VO3 (threefold site) adjacent to Sn in HfO₂ with Δμ(O) = −3.9 eV
functional: VASP (PBEsol, Makov-Payne)
first-electron relaxation energy: 1.35 eV
effective U: -0.512 eV
E_bind: 0.393 eV

Si: silicon with 1 C, 1 N and 2 H added, and 1 Si removed, in charge state −1, structure 672ebb
functional: DFT (r2SCAN)
energy relative to the initial configuration: -1.82 eV

Ba₂InO₃Cl (space group P4/nmm)
functional: DFT (r2SCAN)
V/N: 19.3 Å³ per atom

(0001) NbRh₃ surface (space group P6₃/mmc)
functional: DFT (PBE)
surface energy per unit area: 2.31 J/m²

Cs2Ru3Ir3P5 (space group I-4m2)
functional: r2SCAN+rVV10
V/N: 20.3 Å³ per atom

K3ScBr6 (space group R-3)
functional: r2SCAN+rVV10
net magnetic moment μ: 0.00 Bohr magnetons per atom

Ba₂ZnAs₂ (space group Ibam)
functional: r2SCAN+rVV10
formation energy: -1.17 eV/atom

SrSi₄O₉ (space group P-6c2)
functional: DFT (LDA)
TD-DFT reflectivity R at λ = 58.4 nm: 10.2 %
TD-DFT reflectivity R at λ = 30.4 nm: 1.03 %
1/α at 58.4 nm (TDDFT): 7.2 nm
1/α at 30.4 nm (TDDFT): 21.5 nm